Calculated properties

compound, symmetry, system, method, remark, result
Ag2Cu2TeO6, -, "(010) slab, ca. 9 Å thick, in the ordered crystal's own setting", GGA-PBEsol, not the ground state; doubtful, N(E) within ~0.2 eV of EF 0.393 states/eV per atom; degree of spin polarisation around EF -44.66 %
ZrTiCu(100) surface, P4/nmm, 7.6 Å thin film, GGA-PBEsol, -, N(E) within ~0.2 eV of EF 1.190 states/eV per atom
NiAu(110) surface, P4/nmm, 8.0 Å thin film, HSE06, "doubtful: the cells may be in different spin or electronic states, so their differences needn't come from the stated change", N(E) within ~0.2 eV of EF 0.243 states/eV per atom; degree of spin polarisation around EF 6.71 %; maximum site-projected spin moment 0.994 μB
Sc3Ga, Pm-3m, -, MS-PBEl, -, N(E) within ~0.2 eV of EF 1.661 states/eV per atom; avg. Fermi velocity vF 2.038 10⁵ m/s
Zr2Mo3Ge4(100) surface, P21/c, 12.8 Å thin film, HSE06, -, N(E) within ~0.2 eV of EF 0.483 states/eV per atom
MgIr2Zn6, -, "(11-20) slab, approximately 7 Å in thickness, {10-10}-oriented in the parent hexagonal frame, cadmium in place of the outermost zinc", HISS+SOC, -, N(E) within ~0.2 eV of EF 0.343 states/eV per atom
SnTiNb2S8, C2, "2D slab, number of layers: 2", r²SCAN+D3(BJ), -, N(E) within ~0.2 eV of EF 0.397 states/eV per atom
Fe5Si, P-3m1, "(10-10) surface, 13.6 Å film", HSE06, -, N(E) within ~0.2 eV of EF 0.302 states/eV per atom; degree of spin polarisation around EF -27.76 %; maximum site-projected spin moment 3.052 μB
Co2AgAl4, R-3m, -, GGA-PBEsol, -, N(E) within ~0.2 eV of EF 0.550 states/eV per atom; degree of spin polarisation around EF -26.08 %; G_Hill 53.69 GPa; VRH Young's modulus 141.1 GPa; C11 205.3 GPa; C12 99.73 GPa
Y5PtAu4(110) surface, P4/mmm, 10.0 Å thin film, optB88-vdW, -, N(E) within ~0.2 eV of EF 0.799 states/eV per atom
Sc3S2, R-3m, -, HISS, -, N(E) within ~0.2 eV of EF 0.545 states/eV per atom
Mg4Pd5Cu(101) surface, P4/mmm, 12.3 Å thin film, HSE06, -, N(E) within ~0.2 eV of EF 0.248 states/eV per atom